{"compound": "a-SiO2 surface at a coverage of 4.1 OH/nm²", "system": "band of the antisymmetric C-H stretch of CH2 bonded to C and N (2 modes per cell) at the reacting site after the step O-H* + SiMe3(NEt2) → O-SiMe2(NEt2)* + CH4, supercell cross-section 1.5 nm²", "method": "DFT-PBEsol", "remark": "not checked against measurements; one small patch, and a learned potential made the glass; the product may have lower forms", "out-of-plane IR intensity per cell [km/mol]": 3.1}